Simulation summary

GGA-PBEsol predicts that a (11-20)-oriented trigonal Y3PdAg2 surface (space group P-3m1) (10.0 Å thick layer) has a surface energy of 1.09 J/m².

HSE03+SOC gives a (001)-oriented orthorhombic CsAuTe surface (space group Pmma) (21.8 Å thick layer) (remark: doubtful: it includes the strain energy of another functional's geometry) a surface energy of 0.07 J/m².

WC predicts that the (001) surface of Ba2P (space group Fd-3m) (9.8 Å film) (remark: doubtful: it includes the strain energy of another functional's geometry) has a surface energy of 0.47 J/m².

DFT-LDA predicts that a (100)-oriented tetragonal SnS surface (space group P4/nmm) (10.4 Å thick layer) (remark: doubtful: it includes the strain energy of another functional's geometry) has a surface energy of 0.44 J/m².

r2SCAN+SOC gives the (100) surface of AgAl (space group P4/mmm) (12.8 Å film) (remark: doubtful: it includes the strain energy of another functional's geometry) a surface energy of 0.99 J/m².

GGA-PBEsol predicts that a (11-20)-oriented hexagonal Ni3C surface (space group P6_322) (9.0 Å thick layer) has a surface energy of 2.61 J/m².

PBEsol+D3(BJ) predicts that the (11-20) surface of CdZn2S2Te (space group P3m1) (10.2 Å film) (remark: doubtful: it includes the strain energy of another functional's geometry) has a surface energy of 0.54 J/m².

HSE predicts that the (10-10) surface of Cu3Al (space group P63/mmc) (8.9 Å film) (remark: doubtful: it includes the strain energy of another functional's geometry) has a surface energy of 1.35 J/m².

HISS predicts that a (110)-oriented orthorhombic Cu2CdSiS2Se2 surface (space group Fmm2) (11.1 Å thick layer) (remark: doubtful: it includes the strain energy of another functional's geometry) has a surface energy of 0.69 J/m².

HSE predicts that a (11-20)-oriented trigonal AuAg4In surface (space group P3m1) (8.9 Å thick layer) (remark: doubtful: it includes the strain energy of another functional's geometry) has a surface energy of 0.68 J/m².

SevenNet-l3i5 (machine-learned potential) gives a (100)-oriented tetragonal UAsS surface (space group P4/nmm) (3.8 Å thick layer) a surface energy of 0.83 J/m².

SCAN+rVV10 gives a (010)-oriented orthorhombic TiIr2 surface (space group Cmmm) (17.7 Å thick layer) (remark: doubtful: it includes the strain energy of another functional's geometry) a surface energy of 3.60 J/m².

r2SCAN+rVV10 predicts that a (11-20)-oriented rhombohedral Ni3Ag3Sn2 surface (space group R-3m) (8.7 Å thick layer) (remark: doubtful: it includes the strain energy of another functional's geometry) has a surface energy of 1.32 J/m².

r2SCAN+D3(BJ)-ATM+SOC gives a (101)-oriented tetragonal HfTa4Nb5 surface (space group P4/mmm) (6.4 Å thick layer) (remark: doubtful: it includes the strain energy of another functional's geometry) a surface energy of 2.77 J/m².

HSE gives a (001)-oriented tetragonal FeZn2 surface (space group I4_1/amd) (21.8 Å thick layer) (remark: doubtful: it includes the strain energy of another functional's geometry) a surface energy of 1.56 J/m².

r2SCAN+SOC predicts that a (110)-oriented tetragonal WPd5Cu4 surface (space group P4/mmm) (5.9 Å thick layer) (remark: doubtful: it includes the strain energy of another functional's geometry) has a surface energy of 1.92 J/m².

GGA-PBEsol predicts that a (11-20)-oriented rhombohedral NiAl6 surface (space group R-3) (11.0 Å thick layer) has a surface energy of 1.11 J/m².

PET-OMat-S (machine-learned potential) predicts that a (001)-oriented triclinic Fe4PdNi7 surface (space group P-1) (18.4 Å thick layer) has a surface energy of 2.16 J/m².

WC predicts that a (100)-oriented tetragonal ScPd5Ag2 surface (space group I4/mmm) (8.0 Å thick layer) (remark: doubtful: it includes the strain energy of another functional's geometry) has a surface energy of 1.72 J/m².

HSE gives a (110)-oriented tetragonal NaPoSe2 surface (space group I4_1/amd) (8.4 Å thick layer) (remark: doubtful: it includes the strain energy of another functional's geometry) a surface energy of 0.28 J/m².

HSE predicts that the (100) surface of Hf8Sn (space group I4/mmm) (14.2 Å film) (remark: doubtful: it includes the strain energy of another functional's geometry) has a surface energy of 2.13 J/m².

MACE-MPA-0 (machine-learned potential) gives the (100) surface of Cs2AgAuCl6 (space group I4/mmm) (14.4 Å film) a surface energy of 0.10 J/m².

PET-MAD-S 1.6 (machine-learned potential) gives a (10-10)-oriented hexagonal ScTi2Zn6 surface (space group P6/mmm) (12.7 Å thick layer) a surface energy of 1.69 J/m².

GGA-PBEsol predicts that a (001)-oriented orthorhombic CaO2 surface (space group Immm) (11.4 Å thick layer) has a surface energy of 0.75 J/m².

GGA-PBEsol gives a (0001)-oriented hexagonal Ag3Zn3In surface (space group P6_3/m) (11.6 Å thick layer) a surface energy of 0.82 J/m².

r²SCAN predicts that a (100)-oriented tetragonal LaRhNiGa2 surface (space group P4/nmm) (8.5 Å thick layer) has a surface energy of 1.42 J/m².

WC gives a (010)-oriented monoclinic CoPdAu2Sn4 surface (space group C2/m) (6.2 Å thick layer) (remark: doubtful: it includes the strain energy of another functional's geometry) a surface energy of 1.15 J/m².

DFT-LDA predicts that the (11-20) surface of InSnSb (space group P63mc) (8.5 Å film) (remark: doubtful: it includes the strain energy of another functional's geometry) has a surface energy of 0.53 J/m².

GGA-PBEsol predicts that the (100) surface of PrCu9Cd2 (space group P4/mbm) (4.2 Å film) has a surface energy of 1.51 J/m².

r²SCAN predicts that a (010)-oriented monoclinic SrWO4 surface (space group P2/c) (5.8 Å thick layer) (remark: doubtful: it includes the strain energy of another functional's geometry) has a surface energy of 0.47 J/m².

MACE-MPA-0 (machine-learned potential) gives a (10-10)-oriented trigonal Ni2InGa2 surface (space group P-3m1) (11.0 Å thick layer) a surface energy of 1.25 J/m².

HSE predicts that a (110)-oriented orthorhombic Rb2Pt3S4 surface (space group Fmmm) (11.0 Å thick layer) (remark: doubtful: it includes the strain energy of another functional's geometry) has a surface energy of 0.98 J/m².